When tetragonal CuCd2GaSe4 in I-42m is calculated with DFT (r2SCAN), the bulk modulus is 59 GPa.

We ran r2SCAN+rVV10 on LaSeS5 in P1 and found that its bulk modulus is 22 GPa.

We ran DFT (r2SCAN) on orthorhombic ThNi5Si3 in Pnma and found that its bulk modulus is 178 GPa.

We ran DFT (r2SCAN) on K4MgBr6 in R-3c and found that its bulk modulus is 16 GPa.

We ran r2SCAN+rVV10 on Ge5SeS4 in C2/m and found that its bulk modulus is 65 GPa.

When orthorhombic MgNi2O3(O2) in Cmcm is calculated with DFT (r2SCAN), the bulk modulus is 82 GPa.

When monoclinic Ti4TaIr in C2/m is calculated with DFT (r2SCAN), the bulk modulus is 163 GPa.

When hexagonal Sc2O2S (scandium oxysulphide) in P63/mmc is calculated with r2SCAN+rVV10, the bulk modulus is 154 GPa.

When trigonal Ti3Se2S4 in P3m1 is calculated with r2SCAN+D4, the bulk modulus is 37 GPa.

We ran DFT (r2SCAN) on Fe4Ni5 in P4/mmm and found that its bulk modulus is 200 GPa.

When hexagonal Zr2Fe3Al in P63/mmc is calculated with DFT (r2SCAN), the bulk modulus is 129 GPa.

When Mg3Rh4As in Im-3m is calculated with DFT (r2SCAN), the bulk modulus is 157 GPa.